With DFT (r2SCAN), we obtain for a (010) slab of Rh3Mn2Ge (thickness ≈ 13 Å, indices referred to the ordered cell, Fe substituted for the outermost Mn) a net magnetic moment μ of 1.54 μ_B/atom. With HSEsol, we obtain for Mn2MoSi in C2/m, No. 12 a computed energy band gap of 0.00 eV. Calculations on the (001) surface of InSeO3F in P-1 (6.5 Å film) with vdW-DF3-opt1 yield a computed energy band gap of 3.26 eV. Calculations on a (100) slab of TiZrSr2O6 in I4/m, No. 87 (film thickness 11.2 Å) with DFT (PBEsol) yield an ionisation energy of 6.18 eV. With hybrid DFT (HSE06), we obtain for the (11-20) surface of Ti4Ru in R-3m (4.4 Å film) (remark: doubtful: it includes the strain energy of another functional's geometry) a surface energy per unit area of 2.27 J/m^2. Calculations on Zr_Ni^0 (site 3 of 4) in Ni9TiZr2 in P4/mmm, No. 123 (simulation box of 48 atoms) with TM (remark: doubtful: the average over energy may be far from the value at the Fermi level itself, and can even change the other way) yield a N(E) within ~0.4 eV of EF of 0.344 states/eV per atom. Calculations on Ga2AlWHf2 in C2/m, No. 12 with DFT (PBEsol) yield a longitudinal sound velocity vl (polycrystalline) of 4.925 km/s, a polycrystalline transverse sound velocity of 2.842 km/s and a Debye temperature from elastic constants of 366.2 K. With DFT (LDA), we obtain for a (0001) slab of Zn3Au3Ca (thickness ≈ 10 Å, indices referred to the ordered cell, Ba substituted for the outermost Ca) a work function Φ of 2.78 eV. Calculations on InCa3O in Pm-3m, No. 221 with rev-vdW-DF2 yield a N(E) within ~0.4 eV of EF of 0.552 states/eV per atom. Calculations on Sn2Zn2CaBa in P-3m1, No. 164 with HSE12s yield a N(E) within ~0.4 eV of EF of 0.150 states/eV per atom. With DFT (r2SCAN), we obtain for Cl_O (site 1 of 3) in ZnMg2O3 in Ama2, No. 40 (1 out of 12) an a-axis length of 5.752 angstrom, a b-axis length of 7.999 angstrom, a lattice constant c of 7.954 angstrom, an average distance from the impurity site to the 4 nearest atoms of 2.438 angstrom and a relative variation of the volume per atom of 5.616 %. With DFT (r2SCAN), we obtain for a (11-20) slab of TlK (thickness ≈ 11 Å, Ga substituted for the outermost Tl) a N(E) within ~0.2 eV of EF of 0.510 states/eV per atom. With hybrid DFT (HSE06), we obtain for Ge_Se^0 (next to 3 In and 1 Sn) in SnGeIn4Se8 in R3m, No. 160 (simulation box of 28 atoms) a N(E) within ~0.4 eV of EF of 0.120 states/eV per atom. Calculations on F_O in MoCs2OBr5 in I4mm, No. 107 (1 out of 4) with DFT (r2SCAN) yield an a-axis length of 7.647 angstrom, a lattice constant c of 10.70 angstrom, a d_avg (doped site to nearest atom) of 1.921 angstrom and a relative variation of the volume per atom of 0.065 %. Calculations on Zr_Ta in W7Ta in P4/mmm, No. 123 (1 out of 4) with r2SCAN+rVV10 yield a ΔE_sub of 0.75 eV. Calculations on Ba substituting for Sr in SrPd2Al in R-3m (1 in 8) with hybrid DFT (HSE06) (remark: doubtful: it includes the strain energy of another functional's geometry) yield a ΔE_sub of 0.16 eV. Calculations on Pt_Pd (12-fold site) in Al2Pd5 in C2/c, No. 15 (1 out of 20) with hybrid DFT (HSE06) yield a ΔE_sub of -0.10 eV. With DFT (r2SCAN), we obtain for Y_In^0 in InSc2Y3N6 in P4mm, No. 99 (simulation box of 48 atoms) a mean outward relaxation of the nearest neighbours around the defect of 0.018 angstrom and a largest host-atom relaxation distance of 0.046 angstrom. Calculations on a (10-10) slab of SnFrAs in P6_3mc, No. 186 (film thickness 11.0 Å) with BEEF-vdW (remark: doubtful: it includes the strain energy of another functional's geometry) yield a surface energy per unit area of 0.39 J/m^2. With mBEEF, we obtain for LaNiBi in P63/mmc a N(E) within ~0.4 eV of EF of 0.481 states/eV per atom. Calculations on V_Sr^0 in SCOC in I4/mmm, No. 139 (simulation box of 35 atoms) with AM05 yield a N(E) within ~0.4 eV of EF of 0.331 states/eV per atom. Calculations on Tl_Cd (site 5 of 5) in ZnCd5Se5Te in Pmm2, No. 25 (1 out of 10) with DFT (r2SCAN) yield an a-axis length of 4.340 angstrom, a b-axis length of 4.366 angstrom, a lattice constant c of 18.59 angstrom, an average distance from the impurity site to the 4 nearest atoms of 2.846 angstrom and a relative variation of the volume per atom of 2.057 %. With DFT (r2SCAN), we obtain for a (001) slab of scandium sesquitelluride in Fddd, No. 70 (film thickness 6.1 Å) a surface energy per unit area of 0.42 J/m^2. Calculations on a (10-10) slab of Zr2Ge in P-62m, No. 189 (film thickness 12.8 Å) with DFT (r2SCAN) yield an average distance from each atom to its closest neighbor of 2.780 angstrom, a slab thickness d between the centres of the outermost atoms of 11.14 angstrom and a minimum atomic pair distance r_min of 2.715 angstrom. Calculations on Sb_Sn in SnAl2ZnO6 in R3, No. 146 (1 out of 4) with HISS yield a computed maximum gap around the Fermi energy of 3.056 eV, a computed occupied-unoccupied gap of 1.722 eV, a total spin moment ms of the cell of 1 μB and a maximum local spin moment of 0.210 μB. With DFT (r2SCAN), we obtain for the (101) surface of CaCl2 in P42/mnm (3.5 Å film) an electron affinity χ of 1.82 eV. With MACE-MPA-0 (machine-learned potential), we obtain for O_i^0 in In2Ag in Fm-3m, No. 225 (24-atom supercell, Ag-rich conditions) a defect formation energy of -1.42 eV. Calculations on a (001) slab of GaCuMg4 in C2/c, No. 15 (film thickness 9.5 Å) with hybrid DFT (HSE06) yield a work function Φ of 3.66 eV. Calculations on Co substituting for Ge in Cu2ZnGeTe4 in I-4 (1 in 4) with DFT (r2SCAN) yield an a-axis length of 5.998 angstrom, a lattice constant c of 11.94 angstrom, an average distance from the impurity site to the 4 nearest atoms of 2.548 angstrom and a relative variation of the volume per atom of -1.245 %. Calculations on a (10-10) slab of CuNi2Co2 in P-3m1, No. 164 (film thickness 4.3 Å) with PET-OMat-S (machine-learned potential) yield a surface energy per unit area of 2.52 J/m^2. Calculations on C_i^0 in Ga7AuLa2 in P-4m2, No. 115 (pure-element reservoirs, 30-atom supercell) with PET-OMAD-S (machine-learned potential) yield a defect formation energy of 2.13 eV. Calculations on H_i^0 in Pd6Ba2BAs in C2/m, No. 12 (pure-element reservoirs, 30-atom supercell) with r2SCAN+SOC (remark: doubtful: it includes the strain energy of another functional's geometry) yield a defect formation energy of 0.01 eV.